We ran HSE06 hybrid DFT on a regular Si-O bond near the interface of amorphous La2O3 on amorphous SiO2 (2.7 Å into the amorphous SiO2 from interface 1, total charge 0, reaction: among the atoms of Si-O + HF, a step that breaks La-F, La-O, La-O, La-O, La-F, O-Si and O-H and forms La-O, La-O, La-O, La-O, La-H, O-H and Si-F) (remark: one path at one site in one model; a more direct path may be much lower; may include a change elsewhere in the stack; the top is that of the reactants' approach, before the bond breaks; not checked against measurements) and found that its saddle-point energy relative to the neutral site and HF at infinite separation is -0.29 eV. When a regular As-As bond near the interface of Al2O3 on As-terminated In0.5Ga0.5As(001) (1.2 Å into the In0.5Ga0.5As from interface 2, the lower As-terminated (001) face of In0.5Ga0.5As against Al2O3, total charge 0, reaction: among the atoms of As-As + HF, a step that breaks As-H, As-As and Al-F and forms As-As, As-H, Al-O, Al-F, O-Al and Al-F) is calculated with r²SCAN+rVV10 (remark: one path at one site in one model; a more direct path may be much lower; not checked against measurements), the saddle-point energy relative to the neutral site and HF at infinite separation is 0.09 eV.